DFT results

At the PBEsol level, Si: silicon with 1 P added and 3 Si removed, in charge state −1, structure 756b49 shows a total energy change from the initial state of -0.46 eV. According to PBEsol, HfO2: polar orthorhombic HfO2 with 1 Si added, and 1 Hf and 2 O removed, in charge state +2, structure 99900b has a total energy change from the initial state of -0.10 eV.